Computed values

Crystal & Space group & Case & Method & Remark & Result \\
\hline
tetragonal Fe₂Co & I4/mmm & - & PBEsol & - & lowest optical phonon frequency at Γ (imaginary shown as negative) 245.1 cm-1 \\
HfPdAgAl & F-43m & - & GAM & - & lowest optical phonon frequency at Γ (imaginary shown as negative) 122.3 cm-1 \\
rhombohedral MgIn₂PbCl₆ & R3 & - & HSE06 & - & lowest optical phonon frequency at Γ (imaginary shown as negative) 28.88 cm-1 \\
delafossite YCuO2 & R-3m & -2% biaxial strain in the (11-20) plane & PBEsol & - & lowest optical phonon frequency at Γ (imaginary shown as negative) 119.9 cm-1; mean electronic dielectric constant ε∞ 5.132; long-wavelength refractive index n∞ averaged over polarisation directions 2.265 \\
monoclinic GdSbO₄ & P2/c & - & CHGNet 0.3.0 (machine-learned potential) & - & lowest optical phonon frequency at Γ (imaginary shown as negative) 85.88 cm-1 \\
hexagonal HfZr₂ & P6/mmm & -0.5% equibiaxial strain in (0001) & rev-vdW-DF2 & - & lowest optical phonon frequency at Γ (imaginary shown as negative) 87.43 cm-1 \\
orthorhombic CsMgZn₃As₃ & Pmm2 & using the CsCdZn₃As₃ cell parameters & PBEsol & - & lowest optical phonon frequency at Γ (imaginary shown as negative) -49.92 cm-1 \\
orthorhombic In₅PAs₂Sb₂ & Imm2 & - & PET-OMat-S (machine-learned potential) & - & lowest optical phonon frequency at Γ (imaginary shown as negative) 38.21 cm-1; lattice thermal conductivity at 300 K, averaged over x, y and z 8.977 W m⁻¹ K⁻¹; average κL at 300 K (isotopically pure) 8.997 W m⁻¹ K⁻¹ \\
Ca6HfS8 & Fm-3m & - & PBEsol & - & lowest optical phonon frequency at Γ (imaginary shown as negative) 92.04 cm-1; mean electronic dielectric constant ε∞ 5.294; lattice thermal conductivity at 300 K, averaged over x, y and z 5.783 W m⁻¹ K⁻¹; average κL at 300 K (isotopically pure) 5.886 W m⁻¹ K⁻¹; long-wavelength refractive index n∞ averaged over polarisation directions 2.301; linear birefringence (e-ray index minus o-ray index) 0.000 \\
rhombohedral TaW₄ & R3̄m & - & MACE-MPA-0 (machine-learned potential) & - & lowest optical phonon frequency at Γ (imaginary shown as negative) 155.9 cm-1 \\
monoclinic Al₂BiAsTe₄ & P2/m & - & PBEsol & - & lowest optical phonon frequency at Γ (imaginary shown as negative) -44.06 cm-1 \\
tetragonal Zr₃FeRh₂ & P4/mmm & - & HSE03 & doubtful & lowest optical phonon frequency at Γ (imaginary shown as negative) 37.31 cm-1 \\
monoclinic VTi₃Si₂Ge₂ & Pm & - & PBEsol & - & lowest optical phonon frequency at Γ (imaginary shown as negative) 122.5 cm-1; λ 0.289; electron mean free path λ (300 K) 5.098 nm \\
K2AlO2F & P-3m1 & - & r2SCAN & - & lowest optical phonon frequency at Γ (imaginary shown as negative) 117.8 cm-1 \\
hexagonal Sc₃CuAl₃Si₂ & P6̄2m & - & PBEsol & - & lowest optical phonon frequency at Γ (imaginary shown as negative) 155.1 cm-1; phonon contribution to the basal-plane electrical resistivity at 300 K 25.67 μΩ·cm; phonon-limited resistivity along the c axis at 300 K 52.07 μΩ·cm; λ 0.357; electron mean free path λ (300 K) 6.079 nm \\
monoclinic ZnCd₃SSe₂Te & Cm & uniaxial [010] strain of +1% & r2SCAN & - & lowest optical phonon frequency at Γ (imaginary shown as negative) 33.11 cm-1 \\
monoclinic ZnN₆ & P2₁/c & - & r2SCAN+D3(BJ) & - & lowest optical phonon frequency at Γ (imaginary shown as negative) 32.92 cm-1 \\
trigonal SnC & P3m1 & +0.8% equibiaxial strain in (0001) & PBEsol & - & lowest optical phonon frequency at Γ (imaginary shown as negative) 36.78 cm-1 \\
Sr2CoO3 & Immm & - & CHGNet 0.3.0 (machine-learned potential) & - & lowest optical phonon frequency at Γ (imaginary shown as negative) 88.89 cm-1 \\
γ-TiAl & - & - & PET-OMAD-S (machine-learned potential) & - & lowest optical phonon frequency at Γ (imaginary shown as negative) 267.9 cm-1 \\
tetragonal Cu₂HgSiSe₄ & I4̄2m & -1.5% equibiaxial strain in (001) & HSE06 & - & lowest optical phonon frequency at Γ (imaginary shown as negative) 38.28 cm-1 \\
trigonal InGeCrF₆ & P3 & - & rVV10 & - & lowest optical phonon frequency at Γ (imaginary shown as negative) 53.42 cm-1 \\
Ag3GaP2O8 & C2/m & - & MACE-MPA-0 (machine-learned potential) & - & lowest optical phonon frequency at Γ (imaginary shown as negative) -77.33 cm-1 \\
tetragonal TiPd₇ & I4/mmm & - & EAM (force field) & - & lowest optical phonon frequency at Γ (imaginary shown as negative) 88.75 cm-1 \\